| Crystal | Space group | Functional | Remark | Highest zone-center phonon frequency [cm-1] |
|---|---|---|---|---|
| TiMnCoPt | Pmmm | DFT-PBEsol | without LO-TO splitting | 286 |
| Ag2ZnSnSTe3 | No. 8 | PET-MAD-S 1.6+D3(BJ) (machine-learned potential) | without LO-TO splitting | 284 |
| TaNbCo3Cu | No. 160 | MACE-MPA-0 (machine-learned potential) | without LO-TO splitting | 350 |
| NaGaSe2 | No. 72 | PET-OMat-S+D3(BJ) (machine-learned potential) | without LO-TO splitting | 278 |
| Li2CdGeS4 | No. 121 | DFT-PBEsol | without LO-TO splitting | 394 |
| Pb2P2O7 | No. 12 | MACE-MPA-0 (machine-learned potential) | without LO-TO splitting | 1009 |
| CrPd2Ag | P4/mmm | DFT (r2SCAN) | without LO-TO splitting | 213 |
| Sn2Ge3STe4 | No. 12 | SevenNet-l3i5 (machine-learned potential) | without LO-TO splitting | 170 |